{"compound": "Sr2Ca2SO3", "space_group": "Imm2", "method": "vdW-DF-C09", "formation energy [eV per atom]": -2.84}
{"compound": "YGa3", "space_group": "Pm-3m", "method": "LDA", "remark": "doubtful: it includes the strain energy of another functional's geometry", "formation energy [eV per atom]": -0.58}
{"compound": "ScTa3Nb5", "space_group": "Imm2", "method": "PET-OMAD-S (machine-learned potential)", "formation energy [eV per atom]": 0.07}
{"compound": "Ba2Ca2P2O", "space_group": "I4/mmm", "method": "r²SCAN", "formation energy [eV per atom]": -1.91}
{"compound": "Ni6InGaN", "space_group": "F-43m", "method": "RPA@r2SCAN", "formation energy [eV per atom]": -0.14}
{"compound": "Nb6InGa", "space_group": "Pm-3", "method": "PET-MAD-S 1.6 (machine-learned potential)", "formation energy [eV per atom]": -0.15}
{"compound": "Nb4W3Mo4", "space_group": "C2/m", "method": "HSE", "remark": "doubtful: it includes the strain energy of another functional's geometry", "formation energy [eV per atom]": -0.08}
{"compound": "Ta2S", "space_group": "P4/nmm", "method": "r2SCAN+SOC", "remark": "doubtful: it includes the strain energy of another functional's geometry", "formation energy [eV per atom]": -0.69}
{"compound": "Ca3Y", "space_group": "P4/nmm", "method": "LDA", "remark": "doubtful: it includes the strain energy of another functional's geometry", "formation energy [eV per atom]": 0.07}
{"compound": "Y4Pd2Ag", "space_group": "R-3m", "method": "GGA-PBEsol", "formation energy [eV per atom]": -0.53}
{"compound": "HfZr7V6Fe6W4", "space_group": "R3m", "method": "GGA-PBEsol", "formation energy [eV per atom]": -0.14}
{"compound": "ZrTi4Ir", "space_group": "C2/m", "method": "r2SCAN+SOC", "remark": "doubtful: it includes the strain energy of another functional's geometry", "formation energy [eV per atom]": -0.39}
{"compound": "Sc4ZrAg5", "space_group": "P4/mmm", "method": "GGA-PBEsol", "formation energy [eV per atom]": -0.24}
{"compound": "YGeS", "space_group": "I4/mmm", "method": "vdW-DF3-opt2", "remark": "doubtful: it includes the strain energy of another functional's geometry", "formation energy [eV per atom]": -1.51}
{"compound": "NiCuAl", "space_group": "Cmcm", "method": "LDA", "remark": "doubtful: it includes the strain energy of another functional's geometry", "formation energy [eV per atom]": -0.43}
{"compound": "V4FeS4", "space_group": "I4/m", "method": "r²SCAN", "remark": "doubtful: it includes the strain energy of another functional's geometry", "formation energy [eV per atom]": -0.92}
{"compound": "CsAlTe2", "space_group": "I4/mcm", "method": "LDA", "remark": "doubtful: it includes the strain energy of another functional's geometry", "formation energy [eV per atom]": -0.79}
{"compound": "FeP4", "space_group": "C2221", "method": "HSE", "remark": "doubtful: it includes the strain energy of another functional's geometry", "formation energy [eV per atom]": -0.26}
{"compound": "K2HF", "space_group": "R-3m", "method": "r²SCAN", "formation energy [eV per atom]": -1.60}
{"compound": "Cu4Zn5", "space_group": "I4/mmm", "method": "SevenNet-l3i5 (machine-learned potential)", "remark": "doubtful: it relaxed to a cell whose proportions differ from the given one's by over 8%", "formation energy [eV per atom]": -0.11}
{"compound": "Ba2MgCd", "space_group": "P4/mmm", "method": "PET-OMat-S (machine-learned potential)", "formation energy [eV per atom]": -0.18}
{"compound": "Mn3FeIr12", "space_group": "Im-3m", "method": "LDA", "remark": "doubtful: it includes the strain energy of another functional's geometry", "formation energy [eV per atom]": -0.08}
{"compound": "Pd4Se", "space_group": "P-421c", "method": "GGA-PBEsol", "formation energy [eV per atom]": -0.17}
{"compound": "MgAlInTe4", "space_group": "Ama2", "method": "WC", "remark": "doubtful: it includes the strain energy of another functional's geometry", "formation energy [eV per atom]": -0.45}
{"compound": "Ba7SrPb2Te10", "space_group": "Amm2", "method": "PET-MAD-S 1.6 (machine-learned potential)", "formation energy [eV per atom]": -1.80}
{"compound": "Sc2S", "space_group": "P4/nmm", "method": "MS-PBEl", "remark": "doubtful: it includes the strain energy of another functional's geometry", "formation energy [eV per atom]": -1.24}
{"compound": "BaSr2Zn", "space_group": "P4mm", "method": "r2SCAN+SOC", "remark": "doubtful: it includes the strain energy of another functional's geometry", "formation energy [eV per atom]": -0.09}
{"compound": "Sr4ZnIn3", "space_group": "P4/mmm", "method": "GGA-PBEsol", "formation energy [eV per atom]": -0.37}
{"compound": "IrSn2Pb2", "space_group": "Pnc2", "method": "LAK", "formation energy [eV per atom]": 0.01}
{"compound": "BeHfSi", "space_group": "P63/mmc", "method": "GAM", "formation energy [eV per atom]": -0.80}
{"compound": "TaNb2Mo4W4", "space_group": "C2/m", "method": "MACE-MPA-0 (machine-learned potential)", "formation energy [eV per atom]": -0.09}
{"compound": "In4PAs3", "space_group": "R-3m", "method": "GGA-PBEsol", "formation energy [eV per atom]": -0.05}